monoclinic Fe3Co4Ni5 (P2/m, no. 10) by DFT-LDA -> magnetization M 1.41 Bohr magnetons per atom